Relaxed structures from a DFT study of these cases:
- (tert-butyl)phosphine adsorbed on bare Ge(100), with buckled dimers (p(2×2))
- the reaction PH2(tBu) → PH(tBu)* + H* (PH2(tBu) = (tert-butyl)phosphine) on bare Ge(100), with buckled dimers (p(2×2))
- the reaction PH2(tBu) → PH2* + tBu* (PH2(tBu) = (tert-butyl)phosphine) on bare Ge(100), with buckled dimers (p(2×2))

They can include metastable forms and reference structures, such as a clean host or a free molecule. Learned potentials proposed many of the starting structures, and made any amorphous part.

A slab (C4Ge56H27P), relaxed in r2SCAN+rVV10 with the first 32 atoms held:
88
Lattice="11.3135 0 0 0 11.3135 0 0 0 30" pbc="T T F"
H 3.683 0.842 6.007
H 9.322 0.855 6
H 4.815 1.974 6.007
H 10.459 1.992 6
H 0.855 3.665 6
H 6.498 3.683 6.007
H 1.992 4.802 6
H 7.63 4.815 6.007
H 3.665 6.511 6
H 9.34 6.498 6.007
H 4.802 7.648 6
H 10.472 7.63 6.007
H 0.842 9.34 6.007
H 6.511 9.322 6
H 1.974 10.472 6.007
H 7.648 10.459 6
Ge 2.828 0 6.938
Ge 8.485 0 6.938
Ge 0 2.828 6.938
Ge 5.657 2.828 6.938
Ge 2.828 5.657 6.938
Ge 8.485 5.657 6.938
Ge 0 8.485 6.938
Ge 5.657 8.485 6.938
Ge 1.414 1.414 8.352
Ge 7.071 1.414 8.352
Ge 4.243 4.243 8.352
Ge 9.899 4.243 8.352
Ge 1.414 7.071 8.352
Ge 7.071 7.071 8.352
Ge 4.243 9.899 8.352
Ge 9.899 9.899 8.352
Ge 11.305 0.015 9.754
Ge 8.528 2.786 9.764
Ge 2.782 2.873 9.755
Ge 0.007 5.649 9.759
Ge 5.647 5.665 9.757
Ge 2.872 8.444 9.764
Ge 8.443 8.525 9.758
Ge 5.668 11.302 9.759
Ge 4.218 1.435 11.071
Ge 7.092 4.23 11.084
Ge 9.876 7.091 11.082
Ge 1.431 9.889 11.076
Ge 9.923 1.388 11.265
Ge 1.391 4.26 11.26
Ge 4.271 7.049 11.265
Ge 7.054 9.915 11.261
Ge 0.008 8.492 12.445
Ge 2.837 0 12.465
Ge 5.652 2.824 12.452
Ge 8.501 5.636 12.47
Ge 0.006 2.821 12.724
Ge 2.826 5.656 12.712
Ge 5.684 8.467 12.727
Ge 8.504 11.288 12.723
Ge 7.098 1.548 14.031
Ge 4.214 4.091 14.047
Ge 9.746 4.218 14.033
Ge 1.409 7.232 13.99
Ge 4.098 9.85 14.05
Ge 1.574 1.438 14.065
Ge 7.269 7.099 14.076
Ge 9.879 9.712 14.072
Ge 4.973 0.672 14.842
Ge 6.359 4.963 14.804
Ge 0.707 10.602 14.823
Ge 10.725 6.234 15.07
Ge 8.02 3.267 15.611
Ge 2.379 8.903 15.618
Ge 3.295 2.377 15.652
Ge 8.96 8.021 15.736
H 1.831 4.958 16.642
H 10.499 3.025 17.047
P 0.619 5.589 17.009
H 0.85 2.706 17.583
H 1.113 6.752 17.638
C 11.191 3.102 17.889
H 9.214 5.016 18.015
C 11.306 4.539 18.399
H 10.802 2.471 18.692
C 9.942 5.084 18.826
H 10.003 6.126 19.149
H 1.988 4.263 19.237
C 1.002 4.616 19.546
H 9.567 4.49 19.663
H 1.1 5.632 19.934
H 0.659 3.975 20.363

A slab (C4Ge56H27P), relaxed in r2SCAN+rVV10 with the first 32 atoms held:
88
Lattice="11.3135 0 0 0 11.3135 0 0 0 30" pbc="T T F"
H 3.683 0.842 6.007
H 9.322 0.855 6
H 4.815 1.974 6.007
H 10.459 1.992 6
H 0.855 3.665 6
H 6.498 3.683 6.007
H 1.992 4.802 6
H 7.63 4.815 6.007
H 3.665 6.511 6
H 9.34 6.498 6.007
H 4.802 7.648 6
H 10.472 7.63 6.007
H 0.842 9.34 6.007
H 6.511 9.322 6
H 1.974 10.472 6.007
H 7.648 10.459 6
Ge 2.828 0 6.938
Ge 8.485 0 6.938
Ge 0 2.828 6.938
Ge 5.657 2.828 6.938
Ge 2.828 5.657 6.938
Ge 8.485 5.657 6.938
Ge 0 8.485 6.938
Ge 5.657 8.485 6.938
Ge 1.414 1.414 8.352
Ge 7.071 1.414 8.352
Ge 4.243 4.243 8.352
Ge 9.899 4.243 8.352
Ge 1.414 7.071 8.352
Ge 7.071 7.071 8.352
Ge 4.243 9.899 8.352
Ge 9.899 9.899 8.352
Ge 11.303 0.008 9.757
Ge 8.529 2.788 9.765
Ge 2.786 2.868 9.757
Ge 0.011 5.645 9.759
Ge 5.648 5.673 9.755
Ge 2.871 8.444 9.765
Ge 8.438 8.529 9.756
Ge 5.663 11.305 9.759
Ge 4.217 1.433 11.082
Ge 7.088 4.233 11.078
Ge 9.875 7.092 11.071
Ge 1.435 9.889 11.084
Ge 9.927 1.393 11.265
Ge 1.397 4.259 11.26
Ge 4.265 7.046 11.266
Ge 7.047 9.918 11.26
Ge 5.661 2.836 12.443
Ge 8.493 5.659 12.468
Ge 11.307 8.483 12.45
Ge 2.841 11.294 12.472
Ge 8.482 0.001 12.712
Ge 0.027 2.811 12.728
Ge 2.844 5.634 12.723
Ge 5.66 8.479 12.725
Ge 7.062 1.576 13.987
Ge 1.438 7.208 14.029
Ge 9.873 9.751 14.044
Ge 4.087 9.876 14.034
Ge 1.612 1.446 14.08
Ge 4.223 4.059 14.07
Ge 9.754 4.192 14.052
Ge 7.231 7.1 14.068
Ge 6.363 4.95 14.823
Ge 10.627 6.328 14.841
Ge 0.701 10.625 14.807
Ge 5.067 0.577 15.072
Ge 8.032 3.246 15.618
Ge 2.357 8.927 15.612
Ge 3.304 2.37 15.738
Ge 8.956 8.037 15.652
H 7.5 10.597 16.606
H 4.861 8.665 16.977
P 6.291 11.221 16.994
H 6.518 8.32 17.52
H 6.79 1.057 17.642
C 5.547 8.719 17.825
H 3.58 10.639 18.012
C 5.673 10.145 18.367
H 5.144 8.076 18.613
C 4.315 10.687 18.818
H 4.384 0.408 19.163
H 7.677 9.849 19.177
C 6.693 10.19 19.506
H 3.945 10.077 19.646
H 6.792 11.194 19.924
H 6.359 9.522 20.305

A slab (C4Ge56H27P), relaxed in r2SCAN+rVV10 with the first 32 atoms held:
88
Lattice="11.3135 0 0 0 11.3135 0 0 0 30" pbc="T T F"
H 3.683 0.842 6.007
H 9.322 0.855 6
H 4.815 1.974 6.007
H 10.459 1.992 6
H 0.855 3.665 6
H 6.498 3.683 6.007
H 1.992 4.802 6
H 7.63 4.815 6.007
H 3.665 6.511 6
H 9.34 6.498 6.007
H 4.802 7.648 6
H 10.472 7.63 6.007
H 0.842 9.34 6.007
H 6.511 9.322 6
H 1.974 10.472 6.007
H 7.648 10.459 6
Ge 2.828 0 6.938
Ge 8.485 0 6.938
Ge 0 2.828 6.938
Ge 5.657 2.828 6.938
Ge 2.828 5.657 6.938
Ge 8.485 5.657 6.938
Ge 0 8.485 6.938
Ge 5.657 8.485 6.938
Ge 1.414 1.414 8.352
Ge 7.071 1.414 8.352
Ge 4.243 4.243 8.352
Ge 9.899 4.243 8.352
Ge 1.414 7.071 8.352
Ge 7.071 7.071 8.352
Ge 4.243 9.899 8.352
Ge 9.899 9.899 8.352
Ge 11.302 0.01 9.762
Ge 8.527 2.786 9.757
Ge 2.785 2.871 9.762
Ge 0.015 5.647 9.754
Ge 5.646 5.668 9.76
Ge 2.87 8.443 9.759
Ge 8.443 8.528 9.762
Ge 5.666 11.299 9.755
Ge 4.225 1.425 11.074
Ge 7.091 4.22 11.077
Ge 9.887 7.087 11.074
Ge 1.434 9.879 11.083
Ge 9.917 1.397 11.263
Ge 1.39 4.265 11.264
Ge 4.259 7.055 11.263
Ge 7.049 9.924 11.265
Ge 5.639 2.829 12.445
Ge 8.482 5.673 12.443
Ge 2.821 0.006 12.467
Ge 11.306 8.492 12.469
Ge 8.469 0.021 12.725
Ge 11.294 2.845 12.725
Ge 2.823 5.661 12.721
Ge 5.652 8.492 12.722
Ge 4.239 4.083 14.001
Ge 7.23 7.075 14
Ge 1.557 1.459 14.058
Ge 7.089 1.602 14.061
Ge 9.714 4.229 14.058
Ge 1.435 7.228 14.065
Ge 9.854 9.758 14.058
Ge 4.088 9.884 14.063
Ge 4.952 0.722 14.831
Ge 10.596 6.366 14.829
Ge 0.682 10.632 14.851
Ge 6.247 5.067 15.055
Ge 3.274 2.42 15.634
Ge 8.893 8.041 15.634
Ge 8.029 3.288 15.702
Ge 2.375 8.942 15.66
H 3.893 5.878 17.037
P 5.297 6.017 17.02
H 5.418 7.423 17.024
H 7.896 5.215 18.136
H 6.101 3.43 18.15
H 4.473 3.791 18.748
C 5.818 5.516 18.722
H 7.545 6.857 18.701
C 5.534 4.02 18.874
C 7.316 5.8 18.853
H 3.943 6.157 19.639
H 5.203 7.401 19.633
C 5.016 6.331 19.737
H 5.835 3.703 19.876
H 7.642 5.521 19.858
H 5.314 6.033 20.747

A slab (C4Ge56H27P), relaxed in r2SCAN+rVV10 with the first 32 atoms held:
88
Lattice="11.3135 0 0 0 11.3135 0 0 0 30" pbc="T T F"
H 3.683 0.842 6.007
H 9.322 0.855 6
H 4.815 1.974 6.007
H 10.459 1.992 6
H 0.855 3.665 6
H 6.498 3.683 6.007
H 1.992 4.802 6
H 7.63 4.815 6.007
H 3.665 6.511 6
H 9.34 6.498 6.007
H 4.802 7.648 6
H 10.472 7.63 6.007
H 0.842 9.34 6.007
H 6.511 9.322 6
H 1.974 10.472 6.007
H 7.648 10.459 6
Ge 2.828 0 6.938
Ge 8.485 0 6.938
Ge 0 2.828 6.938
Ge 5.657 2.828 6.938
Ge 2.828 5.657 6.938
Ge 8.485 5.657 6.938
Ge 0 8.485 6.938
Ge 5.657 8.485 6.938
Ge 1.414 1.414 8.352
Ge 7.071 1.414 8.352
Ge 4.243 4.243 8.352
Ge 9.899 4.243 8.352
Ge 1.414 7.071 8.352
Ge 7.071 7.071 8.352
Ge 4.243 9.899 8.352
Ge 9.899 9.899 8.352
Ge 11.298 0.007 9.756
Ge 8.527 2.785 9.757
Ge 2.789 2.868 9.761
Ge 0.01 5.647 9.759
Ge 5.649 5.672 9.756
Ge 2.872 8.444 9.757
Ge 8.44 8.53 9.764
Ge 5.665 11.306 9.763
Ge 4.223 1.433 11.092
Ge 7.087 4.223 11.071
Ge 9.879 7.092 11.082
Ge 1.433 9.883 11.072
Ge 9.909 1.383 11.259
Ge 1.395 4.262 11.258
Ge 4.273 7.061 11.259
Ge 7.048 9.922 11.271
Ge 5.683 2.822 12.459
Ge 8.491 5.644 12.46
Ge 0.012 8.481 12.461
Ge 2.833 11.287 12.46
Ge 0.005 2.806 12.701
Ge 2.85 5.653 12.701
Ge 5.658 8.493 12.74
Ge 8.478 11.312 12.74
Ge 1.574 1.434 14.036
Ge 4.223 4.083 14.035
Ge 9.754 4.181 14.042
Ge 1.476 7.218 14.043
Ge 7.077 1.582 14.052
Ge 7.234 7.087 14.056
Ge 9.883 9.736 14.057
Ge 4.075 9.894 14.054
Ge 6.354 4.953 14.833
Ge 10.663 6.307 14.794
Ge 0.704 10.617 14.835
Ge 5.017 0.641 15.05
Ge 3.237 2.422 15.642
Ge 8.995 7.974 15.626
Ge 8.044 3.267 15.657
Ge 2.389 8.928 15.657
H 6.168 8.959 16.601
H 8.011 10.789 16.602
P 5.338 0.32 17.375
C 6.125 9.047 17.69
C 7.921 10.838 17.689
H 4.098 0.026 17.977
H 8.185 0.536 18.008
H 5.636 1.559 17.978
H 5.115 8.784 18.013
H 6.825 8.318 18.105
H 8.649 10.139 18.109
C 6.518 10.449 18.158
C 6.405 10.563 19.679
H 6.667 0.249 20.03
H 5.4 10.322 20.029
H 7.099 9.854 20.139

A slab (C4Ge56H27P), relaxed in r2SCAN+rVV10 with the first 32 atoms held:
88
Lattice="11.3135 0 0 0 11.3135 0 0 0 30" pbc="T T F"
H 3.683 0.842 6.007
H 9.322 0.855 6
H 4.815 1.974 6.007
H 10.459 1.992 6
H 0.855 3.665 6
H 6.498 3.683 6.007
H 1.992 4.802 6
H 7.63 4.815 6.007
H 3.665 6.511 6
H 9.34 6.498 6.007
H 4.802 7.648 6
H 10.472 7.63 6.007
H 0.842 9.34 6.007
H 6.511 9.322 6
H 1.974 10.472 6.007
H 7.648 10.459 6
Ge 2.828 0 6.938
Ge 8.485 0 6.938
Ge 0 2.828 6.938
Ge 5.657 2.828 6.938
Ge 2.828 5.657 6.938
Ge 8.485 5.657 6.938
Ge 0 8.485 6.938
Ge 5.657 8.485 6.938
Ge 1.414 1.414 8.352
Ge 7.071 1.414 8.352
Ge 4.243 4.243 8.352
Ge 9.899 4.243 8.352
Ge 1.414 7.071 8.352
Ge 7.071 7.071 8.352
Ge 4.243 9.899 8.352
Ge 9.899 9.899 8.352
Ge 11.303 0.01 9.762
Ge 8.527 2.786 9.757
Ge 2.786 2.87 9.762
Ge 0.016 5.647 9.755
Ge 5.646 5.668 9.76
Ge 2.87 8.442 9.759
Ge 8.443 8.529 9.761
Ge 5.666 11.299 9.755
Ge 4.228 1.429 11.074
Ge 7.093 4.223 11.077
Ge 9.888 7.09 11.072
Ge 1.436 9.88 11.083
Ge 9.917 1.397 11.262
Ge 1.391 4.264 11.265
Ge 4.258 7.053 11.263
Ge 7.048 9.923 11.263
Ge 5.639 2.836 12.447
Ge 8.485 5.675 12.444
Ge 2.825 0.007 12.466
Ge 11.307 8.492 12.468
Ge 8.467 0.02 12.723
Ge 11.294 2.844 12.724
Ge 2.824 5.66 12.724
Ge 5.652 8.489 12.721
Ge 4.236 4.084 14.011
Ge 7.229 7.073 13.999
Ge 1.554 1.454 14.054
Ge 7.084 1.599 14.056
Ge 9.713 4.224 14.057
Ge 1.431 7.226 14.063
Ge 9.85 9.757 14.058
Ge 4.086 9.879 14.063
Ge 4.948 0.717 14.83
Ge 10.593 6.362 14.83
Ge 0.677 10.628 14.849
Ge 6.249 5.065 15.06
Ge 3.269 2.413 15.636
Ge 8.891 8.039 15.631
Ge 8.029 3.279 15.697
Ge 2.372 8.938 15.661
P 5.358 6.028 17.047
H 3.95 5.954 17.087
H 5.544 7.425 17.071
H 6.04 3.39 18.12
H 7.935 5.077 18.101
C 5.887 5.477 18.732
H 7.68 6.728 18.691
H 4.455 3.826 18.777
C 7.4 5.683 18.836
C 5.529 3.997 18.871
H 4.069 6.207 19.699
H 5.399 7.377 19.687
H 7.73 5.375 19.831
C 5.152 6.318 19.777
H 5.845 3.647 19.857
H 5.453 5.986 20.774

A slab (C4Ge56H27P), relaxed in r2SCAN+rVV10 with the first 32 atoms held:
88
Lattice="11.3135 0 0 0 11.3135 0 0 0 30" pbc="T T F"
H 3.683 0.842 6.007
H 9.322 0.855 6
H 4.815 1.974 6.007
H 10.459 1.992 6
H 0.855 3.665 6
H 6.498 3.683 6.007
H 1.992 4.802 6
H 7.63 4.815 6.007
H 3.665 6.511 6
H 9.34 6.498 6.007
H 4.802 7.648 6
H 10.472 7.63 6.007
H 0.842 9.34 6.007
H 6.511 9.322 6
H 1.974 10.472 6.007
H 7.648 10.459 6
Ge 2.828 0 6.938
Ge 8.485 0 6.938
Ge 0 2.828 6.938
Ge 5.657 2.828 6.938
Ge 2.828 5.657 6.938
Ge 8.485 5.657 6.938
Ge 0 8.485 6.938
Ge 5.657 8.485 6.938
Ge 1.414 1.414 8.352
Ge 7.071 1.414 8.352
Ge 4.243 4.243 8.352
Ge 9.899 4.243 8.352
Ge 1.414 7.071 8.352
Ge 7.071 7.071 8.352
Ge 4.243 9.899 8.352
Ge 9.899 9.899 8.352
Ge 11.301 0.01 9.759
Ge 8.525 2.786 9.757
Ge 2.786 2.871 9.764
Ge 0.015 5.649 9.755
Ge 5.649 5.664 9.76
Ge 2.872 8.438 9.756
Ge 8.443 8.53 9.764
Ge 5.665 11.303 9.757
Ge 4.23 1.435 11.083
Ge 7.089 4.217 11.082
Ge 9.89 7.09 11.077
Ge 1.434 9.874 11.072
Ge 9.916 1.397 11.26
Ge 1.388 4.266 11.265
Ge 4.26 7.048 11.26
Ge 7.048 9.928 11.265
Ge 8.491 5.664 12.442
Ge 5.634 2.842 12.471
Ge 11.312 8.495 12.471
Ge 2.823 11.309 12.45
Ge 8.465 0.029 12.728
Ge 11.289 2.846 12.722
Ge 2.82 5.662 12.725
Ge 5.655 8.484 12.712
Ge 1.549 1.441 14.028
Ge 4.217 4.09 14.033
Ge 7.231 7.065 13.987
Ge 4.09 9.874 14.046
Ge 7.1 1.615 14.079
Ge 9.713 4.224 14.069
Ge 1.443 7.234 14.069
Ge 9.846 9.758 14.054
Ge 4.965 0.704 14.806
Ge 10.604 6.365 14.821
Ge 0.668 10.632 14.843
Ge 6.233 5.069 15.07
Ge 3.267 2.361 15.612
Ge 8.9 8.033 15.618
Ge 8.024 3.306 15.735
Ge 2.377 8.959 15.655
H 4.956 7.501 16.614
H 3.008 4.856 16.982
P 5.568 6.286 16.998
H 2.666 6.519 17.508
H 6.722 6.773 17.649
C 3.061 5.55 17.824
H 4.982 3.581 18.023
C 4.485 5.675 18.369
H 2.414 5.157 18.613
C 5.023 4.318 18.828
H 6.054 4.388 19.181
H 4.194 7.684 19.167
C 4.528 6.701 19.504
H 4.406 3.95 19.651
H 5.53 6.797 19.927
H 3.854 6.374 20.3

A slab (C4Ge56H27P), relaxed in r2SCAN+rVV10 with the first 32 atoms held:
88
Lattice="11.3135 0 0 0 11.3135 0 0 0 30" pbc="T T F"
H 3.683 0.842 6.007
H 9.322 0.855 6
H 4.815 1.974 6.007
H 10.459 1.992 6
H 0.855 3.665 6
H 6.498 3.683 6.007
H 1.992 4.802 6
H 7.63 4.815 6.007
H 3.665 6.511 6
H 9.34 6.498 6.007
H 4.802 7.648 6
H 10.472 7.63 6.007
H 0.842 9.34 6.007
H 6.511 9.322 6
H 1.974 10.472 6.007
H 7.648 10.459 6
Ge 2.828 0 6.938
Ge 8.485 0 6.938
Ge 0 2.828 6.938
Ge 5.657 2.828 6.938
Ge 2.828 5.657 6.938
Ge 8.485 5.657 6.938
Ge 0 8.485 6.938
Ge 5.657 8.485 6.938
Ge 1.414 1.414 8.352
Ge 7.071 1.414 8.352
Ge 4.243 4.243 8.352
Ge 9.899 4.243 8.352
Ge 1.414 7.071 8.352
Ge 7.071 7.071 8.352
Ge 4.243 9.899 8.352
Ge 9.899 9.899 8.352
Ge 0 0.012 9.76
Ge 8.532 2.786 9.757
Ge 2.774 2.883 9.752
Ge 11.312 5.648 9.77
Ge 5.645 5.669 9.761
Ge 2.87 8.444 9.763
Ge 8.452 8.508 9.757
Ge 5.669 11.304 9.751
Ge 4.204 1.431 11.052
Ge 7.109 4.237 11.076
Ge 9.873 7.088 11.119
Ge 1.424 9.871 11.088
Ge 7.063 9.91 11.228
Ge 9.941 1.411 11.258
Ge 1.39 4.268 11.268
Ge 4.25 7.039 11.266
Ge 5.642 2.837 12.407
Ge 2.829 0.009 12.459
Ge 8.51 5.599 12.523
Ge 0.026 8.468 12.484
Ge 2.785 5.681 12.743
Ge 5.676 8.478 12.681
Ge 8.544 11.265 12.666
Ge 0.016 2.834 12.751
Ge 7.059 1.458 13.909
Ge 4.182 4.073 14.015
Ge 7.271 7.168 14.049
Ge 4.106 9.836 14.012
Ge 1.585 1.437 14.078
Ge 9.918 4.358 14.124
Ge 1.356 7.206 14.084
Ge 9.89 9.728 14.068
Ge 4.96 0.642 14.806
Ge 6.234 5.114 14.781
Ge 0.722 10.597 14.831
Ge 7.943 3.34 15.206
Ge 10.769 6.314 15.39
Ge 2.421 8.912 15.608
Ge 3.329 2.357 15.67
Ge 8.916 8.086 15.704
H 1.32 4.173 16.476
H 2.195 5.697 16.688
C 1.414 5.059 17.111
C 0.084 5.788 17.236
H 6.5 2.178 17.275
H 10.275 3.929 17.315
P 7.88 2.508 17.399
H 0.962 7.744 17.663
C 10.356 4.872 17.862
H 9.37 5.344 17.89
H 7.605 3.74 18.048
H 1.759 4.718 18.095
C 0.234 7.047 18.085
H 10.597 7.573 18.202
H 10.637 4.629 18.894
H 0.588 6.771 19.086

A slab (C4Ge56H27P), relaxed in r2SCAN+rVV10 with the first 32 atoms held:
88
Lattice="11.3135 0 0 0 11.3135 0 0 0 30" pbc="T T F"
H 3.683 0.842 6.007
H 9.322 0.855 6
H 4.815 1.974 6.007
H 10.459 1.992 6
H 0.855 3.665 6
H 6.498 3.683 6.007
H 1.992 4.802 6
H 7.63 4.815 6.007
H 3.665 6.511 6
H 9.34 6.498 6.007
H 4.802 7.649 6
H 10.472 7.63 6.007
H 0.842 9.34 6.007
H 6.511 9.322 6
H 1.974 10.472 6.007
H 7.649 10.459 6
Ge 2.828 0 6.938
Ge 8.485 0 6.938
Ge 0 2.828 6.938
Ge 5.657 2.828 6.938
Ge 2.828 5.657 6.938
Ge 8.485 5.657 6.938
Ge 0 8.485 6.938
Ge 5.657 8.485 6.938
Ge 1.414 1.414 8.352
Ge 7.071 1.414 8.352
Ge 4.243 4.243 8.352
Ge 9.899 4.243 8.352
Ge 1.414 7.071 8.352
Ge 7.071 7.071 8.352
Ge 4.243 9.899 8.352
Ge 9.899 9.899 8.352
Ge 11.298 0.009 9.759
Ge 8.525 2.784 9.763
Ge 2.78 2.879 9.751
Ge 0.011 5.657 9.769
Ge 5.639 5.66 9.759
Ge 2.868 8.443 9.761
Ge 8.464 8.522 9.758
Ge 5.67 11.299 9.756
Ge 4.222 1.444 11.059
Ge 7.088 4.226 11.081
Ge 9.885 7.099 11.115
Ge 1.409 9.862 11.08
Ge 7.07 9.913 11.239
Ge 9.925 1.396 11.265
Ge 1.394 4.262 11.261
Ge 4.254 7.046 11.262
Ge 2.805 0.011 12.41
Ge 5.651 2.815 12.469
Ge 8.491 5.635 12.462
Ge 0.054 8.459 12.529
Ge 11.296 2.853 12.721
Ge 2.83 5.645 12.732
Ge 5.711 8.448 12.681
Ge 8.502 11.29 12.713
Ge 4.206 9.954 13.913
Ge 1.568 1.461 14.02
Ge 9.772 4.294 14.027
Ge 7.155 1.57 14.05
Ge 4.22 4.086 14.064
Ge 1.349 7.081 14.107
Ge 7.256 7.086 14.069
Ge 9.83 9.693 14.084
Ge 5.009 0.75 14.832
Ge 6.377 4.942 14.814
Ge 0.573 10.718 14.841
Ge 2.382 9.012 15.246
Ge 10.714 6.162 15.324
Ge 8.091 3.286 15.612
Ge 3.259 2.387 15.662
Ge 8.931 7.999 15.73
H 5.126 8.732 16.591
H 4.307 7.163 16.652
H 0.932 4.386 16.932
C 4.369 8.149 17.124
C 3.014 8.852 17.151
H 3.842 10.873 17.184
H 10.226 4.27 17.334
P 11.243 5.262 17.445
H 1.962 7.001 17.553
C 3.144 10.246 17.748
H 2.185 10.768 17.789
C 2.007 8.022 17.932
H 0.997 8.439 17.893
H 4.728 8.003 18.15
H 3.529 10.174 18.772
H 2.304 7.965 18.985
